Within DFT-PBE, BaSrZr2O6 (Pmm2) (-1.5% biaxial strain in the (001) plane) is found to have a ΔE vs. the undeformed cell of 6.271 meV atom⁻¹ and an average in-plane stress (tensile positive) of -4.409 GPa.
Within CHGNet 0.3.0 (machine-learned potential), TlAlH4 (I4/mcm) (+1.5% biaxial strain in the (001) plane) is found to have a ΔE vs. the undeformed cell of 0.763 meV atom⁻¹ and an average in-plane stress (tensile positive) of 0.617 GPa.
A sheet of Mo2S3Se (+1% biaxial strain in its plane) was studied in DFT-PBEsol, where its ΔE vs. the undeformed cell equals 2.672 meV atom⁻¹ and its avg. in-plane σ_2D (tension > 0) equals 1.597 N/m.
Within PET-OMAD-S (machine-learned potential), Nb2AlC MAX phase (P63/mmc, no. 194) (biaxially strained by +1.6% in the (11-20) plane, cell otherwise fixed) is found to have a ΔE vs. the undeformed cell of 8.647 meV atom⁻¹ and an average in-plane stress (tensile positive) of 5.827 GPa.
CdSnSiGeO7 (P1, no. 1) (+2.4% strain along the [010] axis, no transverse cell relaxation) was studied in DFT-PBEsol, where its ΔE vs. the undeformed cell equals 4.485 meV atom⁻¹ and its uniaxial normal stress (compression negative) equals 5.163 GPa.
Within PW91, zincblende gallium arsenide (F-43m, no. 216) (-2.4% isotropic strain within the (001) plane) is found to have a ΔE vs. the undeformed cell of 9.458 meV atom⁻¹ and an average in-plane stress (tensile positive) of -2.750 GPa.
Within SevenNet-0 (machine-learned potential), B1 hafnium nitride (uniaxially strained by -3% along [001]) is found to have a ΔE vs. the undeformed cell of 14.89 meV atom⁻¹ and a uniaxial normal stress (compression negative) of -14.67 GPa.
Within SevenNet-0 (machine-learned potential), Ni6BSi2 (P-62m, no. 189) (-0.5% isotropic strain within the (0001) plane) is found to have a ΔE vs. the undeformed cell of 0.197 meV atom⁻¹ and an average in-plane stress (tensile positive) of -0.592 GPa.
NbTi3O8 (C2/m, no. 12) (+2.4% isotropic strain within the (100) plane) was studied in DFT-PBEsol, where its ΔE vs. the undeformed cell equals 11.30 meV atom⁻¹ and its average in-plane stress (tensile positive) equals 7.292 GPa.
GeSi5 (C2/m) (-1.5% uniaxial strain along [001]) was studied in DFT-PBE, where its ΔE vs. the undeformed cell equals 2.877 meV atom⁻¹ and its uniaxial normal stress (compression negative) equals -2.957 GPa.
Within MEAM (force field), Pt3Fe (P4/mmm, no. 123) (uniaxially strained by +1.6% along [100]) is found to have a ΔE vs. the undeformed cell of 1.578 meV atom⁻¹ and a uniaxial normal stress (compression negative) of 2.276 GPa.
Within PET-OMat-S+D3(BJ) (machine-learned potential), ordered WSe1.25Te0.75 (P3m1, no. 156) (-2.25% strain along the [1-100] axis, no transverse cell relaxation) is found to have a ΔE vs. the undeformed cell of 5.856 meV atom⁻¹ and a uniaxial normal stress (compression negative) of -3.987 GPa.